Relaxed structures from a DFT study of SiH3SiH2SiH2 adsorbed on Co/Si-terminated CoSi(100) precovered with 13.7 Si per nm²

They can include metastable forms and reference structures, such as a clean host or a free molecule. Learned potentials proposed many of the starting structures, and made any amorphous part.

A slab (Co48H7Si67), relaxed in rev-vdW-DF2 with the first 48 atoms held:
122
Lattice="12.4992 0 0 -3.1248 9.3744 0 0 0 27.5" pbc="T T F"
Co 0 2.219 6
Co 6.25 2.219 6
Co 3.125 5.344 6
Co 9.374 5.344 6
Co 0 8.469 6
Co 6.25 8.469 6
Si 0.983 0 6.055
Si 7.232 0 6.055
Si 4.107 3.125 6.055
Si 10.357 3.125 6.055
Si 0.983 6.25 6.055
Si 7.232 6.25 6.055
Si 4.687 0.58 6.874
Si 10.937 0.58 6.874
Co 2.468 1.562 6.929
Co 8.718 1.562 6.929
Si 1.562 3.704 6.874
Si 7.812 3.704 6.874
Co -0.657 4.687 6.929
Co 5.593 4.687 6.929
Si -1.562 6.829 6.874
Si 4.687 6.829 6.874
Co 2.468 7.812 6.929
Co 8.718 7.812 6.929
Co 4.687 2.468 8.21
Co 10.937 2.468 8.21
Co 1.562 5.593 8.21
Co 7.812 5.593 8.21
Co -1.562 8.718 8.21
Co 4.687 8.718 8.21
Si 0.58 1.562 8.264
Si 6.829 1.562 8.264
Si 3.704 4.687 8.264
Si 9.954 4.687 8.264
Si 0.58 7.812 8.264
Si 6.829 7.812 8.264
Co 5.344 0 9.138
Co 11.594 0 9.138
Si 3.125 0.983 9.084
Si 9.374 0.983 9.084
Co 2.219 3.125 9.138
Co 8.469 3.125 9.138
Si 0 4.107 9.084
Si 6.25 4.107 9.084
Co -0.906 6.25 9.138
Co 5.344 6.25 9.138
Si 3.125 7.232 9.084
Si 9.374 7.232 9.084
Co 0.013 2.221 10.407
Co 6.262 2.213 10.412
Co 3.118 5.334 10.432
Co 9.385 5.337 10.421
Co -0.006 8.46 10.43
Co 6.242 8.46 10.433
Si 0.983 0.014 10.509
Si 7.236 0.008 10.512
Si 4.117 3.119 10.474
Si 10.364 3.134 10.486
Si 0.978 6.241 10.487
Si 7.237 6.248 10.469
Si 4.694 0.585 11.267
Si 10.941 0.589 11.269
Si 1.556 3.687 11.3
Si 7.808 3.686 11.295
Co -0.649 4.702 11.349
Co 5.61 4.7 11.321
Si 4.681 6.844 11.304
Si -1.573 6.854 11.296
Co 2.491 7.8 11.308
Co 8.732 7.802 11.311
Co 2.452 1.575 11.363
Co 8.693 1.577 11.384
Co 4.722 2.465 12.612
Co 10.967 2.463 12.598
Co 7.839 5.516 12.617
Si 3.743 4.618 12.665
Co 1.531 5.504 12.656
Si 0.607 7.76 12.731
Si 6.835 7.763 12.742
Co -1.536 8.767 12.722
Co 4.715 8.751 12.739
Si 9.997 4.643 12.76
Si 0.604 1.607 12.869
Si 6.844 1.591 12.857
Co 2.22 9.273 13.44
Co 8.473 9.268 13.428
Si 3.235 0.91 13.453
Si 9.488 0.921 13.469
Si 6.214 4.074 13.515
Co 5.278 6.25 13.543
Co -0.961 6.295 13.501
Si 9.33 7.136 13.463
Si 3.083 7.174 13.459
Si -0.018 4.07 13.587
Co 2.289 3.102 13.689
Co 8.446 3.121 13.723
Si 2.767 5.227 14.839
Si 8.363 5.227 14.921
Si -0.858 7.915 15.134
Si 0.454 0.107 15.218
Si 3.61 9.328 15.209
Si 5.449 7.781 15.251
Si 3.531 2.306 15.548
Si 1.128 9.318 15.543
Si 7.383 9.262 15.518
Si 9.691 2.17 15.643
Si -1.851 5.749 15.625
Si 7.374 2.223 15.652
Si 1.2 2.345 15.706
Si 6.077 5.506 15.695
Si -0.867 3.58 15.788
Si 5.449 3.38 16.501
H 2.524 0.253 18.14
H 6.583 0.082 18.424
H 0.549 7.518 18.528
Si 5.34 2.975 18.82
Si 0.342 8.904 19.049
Si 5.514 0.672 19.291
H 4.061 3.526 19.372
H 6.48 3.712 19.456
H -0.301 8.817 20.397
H 5.959 0.517 20.715

A slab (Co48H7Si67), relaxed in rev-vdW-DF2 with the first 48 atoms held:
122
Lattice="12.4992 0 0 -3.1248 9.3744 0 0 0 27.5" pbc="T T F"
Co 0 2.219 6
Co 6.25 2.219 6
Co 3.125 5.344 6
Co 9.374 5.344 6
Co 0 8.469 6
Co 6.25 8.469 6
Si 0.983 0 6.055
Si 7.232 0 6.055
Si 4.107 3.125 6.055
Si 10.357 3.125 6.055
Si 0.983 6.25 6.055
Si 7.232 6.25 6.055
Si 4.687 0.58 6.874
Si 10.937 0.58 6.874
Co 2.468 1.562 6.929
Co 8.718 1.562 6.929
Si 1.562 3.704 6.874
Si 7.812 3.704 6.874
Co -0.657 4.687 6.929
Co 5.593 4.687 6.929
Si -1.562 6.829 6.874
Si 4.687 6.829 6.874
Co 2.468 7.812 6.929
Co 8.718 7.812 6.929
Co 4.687 2.468 8.21
Co 10.937 2.468 8.21
Co 1.562 5.593 8.21
Co 7.812 5.593 8.21
Co -1.562 8.718 8.21
Co 4.687 8.718 8.21
Si 0.58 1.562 8.264
Si 6.829 1.562 8.264
Si 3.704 4.687 8.264
Si 9.954 4.687 8.264
Si 0.58 7.812 8.264
Si 6.829 7.812 8.264
Co 5.344 0 9.138
Co 11.594 0 9.138
Si 3.125 0.983 9.084
Si 9.374 0.983 9.084
Co 2.219 3.125 9.138
Co 8.469 3.125 9.138
Si 0 4.107 9.084
Si 6.25 4.107 9.084
Co -0.906 6.25 9.138
Co 5.344 6.25 9.138
Si 3.125 7.232 9.084
Si 9.374 7.232 9.084
Co 0.013 2.221 10.408
Co 6.262 2.213 10.411
Co 3.117 5.334 10.432
Co 9.387 5.337 10.421
Co -0.006 8.461 10.431
Co 6.242 8.46 10.432
Si 0.984 0.014 10.51
Si 7.236 0.008 10.51
Si 4.117 3.119 10.473
Si 10.364 3.134 10.487
Si 0.977 6.241 10.489
Si 7.237 6.249 10.467
Si 4.693 0.584 11.269
Si 10.941 0.59 11.267
Si 1.556 3.688 11.301
Si 7.807 3.685 11.294
Co 5.609 4.7 11.318
Si 4.68 6.843 11.303
Si -1.572 6.855 11.297
Co 2.489 7.801 11.311
Co 8.733 7.802 11.309
Co 2.452 1.575 11.367
Co 8.693 1.576 11.38
Co -0.647 4.702 11.351
Co 4.723 2.464 12.608
Co 10.966 2.464 12.601
Co 7.839 5.518 12.613
Si 3.742 4.615 12.665
Co 1.532 5.502 12.66
Si 0.607 7.761 12.735
Si 6.835 7.762 12.739
Co 4.712 8.747 12.732
Co -1.534 8.769 12.726
Si 9.997 4.646 12.758
Si 0.604 1.607 12.869
Si 6.843 1.587 12.858
Co 2.219 9.274 13.449
Co 8.471 9.268 13.425
Si 3.24 0.914 13.462
Si 9.484 0.917 13.46
Si 6.213 4.074 13.51
Co 5.278 6.25 13.542
Co -0.961 6.296 13.503
Si 9.329 7.137 13.462
Si 3.081 7.177 13.463
Si -0.018 4.071 13.592
Co 2.292 3.096 13.7
Co 8.444 3.124 13.713
Si 2.783 5.228 14.84
Si 8.363 5.227 14.917
Si -0.861 7.915 15.138
Si 0.448 0.106 15.215
Si 5.444 7.788 15.244
Si 3.592 9.325 15.235
Si 7.376 9.269 15.513
Si 7.371 2.224 15.635
Si 9.69 2.18 15.618
Si 3.518 2.298 15.582
Si -1.857 5.752 15.627
Si 1.125 9.317 15.562
Si 1.188 2.344 15.707
Si 6.081 5.515 15.689
Si -0.87 3.585 15.794
Si 5.45 3.39 16.489
H 8.072 0.385 18.311
H 8.423 4.376 18.367
H 10.24 1.401 18.73
Si 5.526 3.193 18.831
Si 8.829 1.303 19.219
H 5.033 1.848 19.273
Si 7.809 3.42 19.347
H 4.668 4.247 19.458
H 8.838 0.695 20.586
H 8.017 3.982 20.72

A slab (Co48H7Si67), relaxed in rev-vdW-DF2 with the first 48 atoms held:
122
Lattice="12.4992 0 0 -3.1248 9.3744 0 0 0 27.5" pbc="T T F"
Co 0 2.219 6
Co 6.25 2.219 6
Co 3.125 5.344 6
Co 9.374 5.344 6
Co 0 8.469 6
Co 6.25 8.469 6
Si 0.983 0 6.055
Si 7.232 0 6.055
Si 4.107 3.125 6.055
Si 10.357 3.125 6.055
Si 0.983 6.25 6.055
Si 7.232 6.25 6.055
Si 4.687 0.58 6.874
Si 10.937 0.58 6.874
Co 2.468 1.562 6.929
Co 8.718 1.562 6.929
Si 1.562 3.704 6.874
Si 7.812 3.704 6.874
Co -0.657 4.687 6.929
Co 5.593 4.687 6.929
Si -1.562 6.829 6.874
Si 4.687 6.829 6.874
Co 2.468 7.812 6.929
Co 8.718 7.812 6.929
Co 4.687 2.468 8.21
Co 10.937 2.468 8.21
Co 1.562 5.593 8.21
Co 7.812 5.593 8.21
Co -1.562 8.718 8.21
Co 4.687 8.718 8.21
Si 0.58 1.562 8.264
Si 6.829 1.562 8.264
Si 3.704 4.687 8.264
Si 9.954 4.687 8.264
Si 0.58 7.812 8.264
Si 6.829 7.812 8.264
Co 5.344 0 9.138
Co 11.594 0 9.138
Si 3.125 0.983 9.084
Si 9.374 0.983 9.084
Co 2.219 3.125 9.138
Co 8.469 3.125 9.138
Si 0 4.107 9.084
Si 6.25 4.107 9.084
Co -0.906 6.25 9.138
Co 5.344 6.25 9.138
Si 3.125 7.232 9.084
Si 9.374 7.232 9.084
Co 0.013 2.221 10.407
Co 6.262 2.214 10.412
Co 3.118 5.334 10.431
Co 9.386 5.337 10.421
Co -0.006 8.46 10.43
Co 6.242 8.461 10.432
Si 0.983 0.013 10.51
Si 7.237 0.009 10.511
Si 4.117 3.119 10.474
Si 10.364 3.134 10.487
Si 0.978 6.241 10.487
Si 7.237 6.248 10.468
Si 4.694 0.585 11.267
Si 10.941 0.589 11.269
Si 1.556 3.688 11.3
Si 7.808 3.685 11.295
Co 5.61 4.699 11.32
Si 4.681 6.843 11.303
Si -1.573 6.854 11.297
Co 2.49 7.8 11.308
Co 8.733 7.802 11.311
Co 2.452 1.574 11.363
Co 8.693 1.577 11.384
Co -0.649 4.702 11.35
Co 4.723 2.465 12.612
Co 10.966 2.463 12.599
Co 7.84 5.516 12.617
Si 3.743 4.618 12.664
Co 1.532 5.504 12.656
Si 0.607 7.76 12.732
Si 6.835 7.763 12.742
Co 4.715 8.749 12.732
Co -1.535 8.768 12.725
Si 9.997 4.643 12.762
Si 0.604 1.607 12.867
Si 6.844 1.59 12.86
Co 2.22 9.274 13.44
Co 8.473 9.268 13.428
Si 3.237 0.909 13.453
Si 9.487 0.92 13.469
Si 6.214 4.074 13.516
Co 5.278 6.25 13.541
Co -0.96 6.295 13.503
Si 9.33 7.136 13.464
Si 3.083 7.176 13.46
Si -0.016 4.07 13.587
Co 2.288 3.102 13.689
Co 8.444 3.121 13.726
Si 2.773 5.228 14.839
Si 8.361 5.229 14.921
Si -0.854 7.91 15.144
Si 0.46 0.106 15.211
Si 5.445 7.784 15.244
Si 3.605 9.33 15.21
Si 3.535 2.311 15.543
Si 1.133 9.322 15.548
Si 7.382 9.26 15.518
Si 9.691 2.167 15.643
Si -1.851 5.745 15.623
Si 7.376 2.22 15.66
Si 1.202 2.343 15.708
Si 6.075 5.509 15.693
Si -0.866 3.576 15.785
Si 5.451 3.383 16.504
H 4.263 9.352 18.191
H 2.725 7.475 18.313
H 3.322 0.49 18.568
Si 5.168 3.067 18.822
Si 3.181 8.717 19.009
H 4.118 4.034 19.281
Si 4.538 0.863 19.358
H 6.451 3.406 19.52
H 3.768 8.343 20.332
H 4.158 0.825 20.808

A slab (Co48H7Si67), relaxed in rev-vdW-DF2 with the first 48 atoms held:
122
Lattice="12.4992 0 0 -3.1248 9.3744 0 0 0 27.5" pbc="T T F"
Co 0 2.219 6
Co 6.25 2.219 6
Co 3.125 5.344 6
Co 9.374 5.344 6
Co 0 8.469 6
Co 6.25 8.469 6
Si 0.983 0 6.055
Si 7.232 0 6.055
Si 4.107 3.125 6.055
Si 10.357 3.125 6.055
Si 0.983 6.25 6.055
Si 7.232 6.25 6.055
Si 4.687 0.58 6.874
Si 10.937 0.58 6.874
Co 2.468 1.562 6.929
Co 8.718 1.562 6.929
Si 1.562 3.704 6.874
Si 7.812 3.704 6.874
Co -0.657 4.687 6.929
Co 5.593 4.687 6.929
Si -1.562 6.829 6.874
Si 4.687 6.829 6.874
Co 2.468 7.812 6.929
Co 8.718 7.812 6.929
Co 4.687 2.468 8.21
Co 10.937 2.468 8.21
Co 1.562 5.593 8.21
Co 7.812 5.593 8.21
Co -1.562 8.718 8.21
Co 4.687 8.718 8.21
Si 0.58 1.562 8.264
Si 6.829 1.562 8.264
Si 3.704 4.687 8.264
Si 9.954 4.687 8.264
Si 0.58 7.812 8.264
Si 6.829 7.812 8.264
Co 5.344 0 9.138
Co 11.594 0 9.138
Si 3.125 0.983 9.084
Si 9.374 0.983 9.084
Co 2.219 3.125 9.138
Co 8.469 3.125 9.138
Si 0 4.107 9.084
Si 6.25 4.107 9.084
Co -0.906 6.25 9.138
Co 5.344 6.25 9.138
Si 3.125 7.232 9.084
Si 9.374 7.232 9.084
Co 0.012 2.221 10.408
Co 6.262 2.213 10.411
Co 3.119 5.334 10.431
Co 9.386 5.337 10.421
Co -0.005 8.461 10.43
Co 6.242 8.46 10.432
Si 0.984 0.014 10.509
Si 7.236 0.008 10.511
Si 4.117 3.119 10.474
Si 10.364 3.133 10.488
Si 0.978 6.242 10.487
Si 7.237 6.249 10.467
Si 4.694 0.584 11.269
Si 10.94 0.59 11.269
Si 1.557 3.688 11.299
Si 7.807 3.685 11.295
Co -0.648 4.702 11.35
Co 5.61 4.699 11.32
Si 4.68 6.843 11.304
Si -1.573 6.855 11.295
Co 2.49 7.801 11.311
Co 8.732 7.803 11.309
Co 2.452 1.575 11.365
Co 8.693 1.575 11.383
Co 4.723 2.464 12.611
Co 10.965 2.464 12.605
Co 7.839 5.517 12.614
Si 3.743 4.617 12.665
Co 1.533 5.505 12.654
Si 0.607 7.762 12.733
Si 6.835 7.761 12.74
Co 4.713 8.746 12.734
Co -1.535 8.769 12.724
Si 9.997 4.646 12.758
Si 0.604 1.607 12.867
Si 6.843 1.587 12.859
Co 2.219 9.274 13.449
Co 8.472 9.267 13.428
Si 3.237 0.91 13.458
Si 9.485 0.915 13.465
Si 6.213 4.075 13.514
Co 5.277 6.249 13.544
Co -0.96 6.297 13.5
Si 9.33 7.136 13.461
Si 3.082 7.177 13.463
Si -0.015 4.074 13.583
Co 2.289 3.099 13.691
Co 8.443 3.123 13.716
Si 2.772 5.226 14.838
Si 8.362 5.228 14.917
Si -0.856 7.911 15.139
Si 0.457 0.106 15.211
Si 5.444 7.786 15.245
Si 3.592 9.325 15.235
Si 7.38 9.263 15.518
Si 7.369 2.224 15.635
Si 9.688 2.17 15.624
Si 3.527 2.309 15.555
Si -1.854 5.749 15.623
Si 1.125 9.322 15.562
Si 1.196 2.343 15.708
Si 6.082 5.513 15.697
Si -0.871 3.579 15.773
Si 5.449 3.387 16.499
H 8.665 4.568 17.921
H 7.641 0.836 18.663
H 10.375 3.059 18.744
Si 5.32 2.964 18.822
H 4.196 2.012 19.098
Si 9.055 3.686 19.068
Si 7.392 2.073 19.471
H 5.045 4.245 19.548
H 9.22 4.552 20.276
H 7.412 1.694 20.921

A slab (Co48H7Si67), relaxed in rev-vdW-DF2 with the first 48 atoms held:
122
Lattice="12.4992 0 0 -3.1248 9.3744 0 0 0 27.5" pbc="T T F"
Co 0 2.219 6
Co 6.25 2.219 6
Co 3.125 5.344 6
Co 9.374 5.344 6
Co 0 8.469 6
Co 6.25 8.469 6
Si 0.983 0 6.055
Si 7.232 0 6.055
Si 4.107 3.125 6.055
Si 10.357 3.125 6.055
Si 0.983 6.25 6.055
Si 7.232 6.25 6.055
Si 4.687 0.58 6.874
Si 10.937 0.58 6.874
Co 2.468 1.562 6.929
Co 8.718 1.562 6.929
Si 1.562 3.704 6.874
Si 7.812 3.704 6.874
Co -0.657 4.687 6.929
Co 5.593 4.687 6.929
Si -1.562 6.829 6.874
Si 4.687 6.829 6.874
Co 2.468 7.812 6.929
Co 8.718 7.812 6.929
Co 4.687 2.468 8.21
Co 10.937 2.468 8.21
Co 1.562 5.593 8.21
Co 7.812 5.593 8.21
Co -1.562 8.718 8.21
Co 4.687 8.718 8.21
Si 0.58 1.562 8.264
Si 6.829 1.562 8.264
Si 3.704 4.687 8.264
Si 9.954 4.687 8.264
Si 0.58 7.812 8.264
Si 6.829 7.812 8.264
Co 5.344 0 9.138
Co 11.594 0 9.138
Si 3.125 0.983 9.084
Si 9.374 0.983 9.084
Co 2.219 3.125 9.138
Co 8.469 3.125 9.138
Si 0 4.107 9.084
Si 6.25 4.107 9.084
Co -0.906 6.25 9.138
Co 5.344 6.25 9.138
Si 3.125 7.232 9.084
Si 9.374 7.232 9.084
Co 0.013 2.221 10.407
Co 6.262 2.213 10.412
Co 3.117 5.335 10.43
Co 9.386 5.337 10.421
Co -0.006 8.46 10.431
Co 6.241 8.461 10.431
Si 0.984 0.013 10.509
Si 7.236 0.009 10.512
Si 4.118 3.118 10.472
Si 10.363 3.134 10.487
Si 0.977 6.241 10.489
Si 7.237 6.248 10.467
Si 4.695 0.584 11.269
Si 10.939 0.59 11.268
Si 1.556 3.688 11.3
Si 7.807 3.684 11.296
Co 5.612 4.699 11.316
Si 4.679 6.845 11.302
Si -1.573 6.854 11.297
Co 2.489 7.802 11.311
Co 8.733 7.802 11.31
Co 2.453 1.573 11.362
Co 8.691 1.577 11.386
Co -0.648 4.702 11.351
Co 4.723 2.464 12.61
Co 10.966 2.464 12.598
Co 7.839 5.516 12.615
Si 3.745 4.617 12.655
Co 1.533 5.504 12.658
Si 0.607 7.761 12.735
Si 6.835 7.765 12.737
Co 4.715 8.75 12.737
Co -1.535 8.768 12.725
Si 9.996 4.642 12.762
Si 0.603 1.607 12.866
Si 6.844 1.589 12.867
Co 2.219 9.276 13.45
Co 8.471 9.269 13.426
Si 3.238 0.91 13.455
Si 9.486 0.923 13.471
Si 6.213 4.075 13.514
Co -0.961 6.294 13.503
Co 5.277 6.252 13.536
Si 9.329 7.136 13.464
Si 3.079 7.18 13.465
Si -0.016 4.07 13.589
Co 2.291 3.098 13.681
Co 8.443 3.122 13.731
Si 2.805 5.219 14.83
Si 8.362 5.231 14.921
Si -0.858 7.911 15.141
Si 0.458 0.108 15.207
Si 5.441 7.801 15.228
Si 3.587 9.336 15.241
Si 3.532 2.311 15.546
Si 7.382 9.267 15.518
Si 9.692 2.175 15.642
Si -1.852 5.748 15.626
Si 1.122 9.321 15.561
Si 7.374 2.229 15.679
Si 1.2 2.348 15.694
Si 6.073 5.525 15.679
Si -0.864 3.582 15.793
Si 5.44 3.411 16.496
H 1.348 6.356 17.645
H 3.705 6.919 17.857
Si 2.523 6.347 18.571
H 1.92 3.217 18.798
Si 5.075 3.295 18.819
H 5.171 1.874 19.286
Si 2.948 4.157 19.349
H 6.146 4.089 19.504
H 2.212 7.225 19.742
H 2.809 4.147 20.841
